DFT results

crystal & system & functional & remark & result \\
\hline
a free-standing (101) film of 5 cation layers cut from tetragonal (P42/nmc) Hf0.5Zr0.5O2 & indexed on a 3.6 × 3.6 × 5.2 Å cell, Hf and Zr in alternate planes, with 4 HF taken up on each face per 45 Å² cell & r²SCAN+rVV10 & not checked against measurements; it may have no barrier to the lower form; sensitive to the arrangement of H; only metastable & mean M–(μ_4-O) bond distance on the face with the lower vacuum energy level 2.23 Å; mean net Bader charge of O with 4 nearest-neighbor cations at the face with the lower E_vac -1.33 e; average bond distance d_avg on the lower-vacuum-level face for H2O coordinated by 1 cation 2.38 Å; ⟨q_Bader⟩ for H2O coordinated by 1 cation on the lower-E_vac surface 0.04 e \\
freestanding polar orthorhombic (Pmn2_1) HfO2 (110) slab with 5 cation layers & HF adsorbed on both surfaces at 1 per 47 Å² each, indexed to lattice parameters 3.4, 5.1 and 3.8 Å & r²SCAN+rVV10 & not checked against measurements & mean surface M–(μ_4-O) bond distance 2.19 Å; average Bader charge on surface O atoms bonded to 4 cations -1.35 e; average M–OH bond length for surface OH coordinated to 2 cations 2.18 Å; average Bader charge on surface OH groups coordinated to 2 metal atoms -0.67 e \\
a free-standing (101) film of 3 cation layers cut from tetragonal (P42/nmc) ZrO2 & indexed on a 3.6 × 3.6 × 5.2 Å cell, with 4 × (O replaced by 2 F) on each face per 45 Å² cell & r²SCAN+rVV10 & not checked against measurements; it may have no barrier to the lower form; only metastable & mean surface M–(μ_4-O) bond distance 2.21 Å; average Bader charge on surface O atoms bonded to 4 cations -1.37 e \\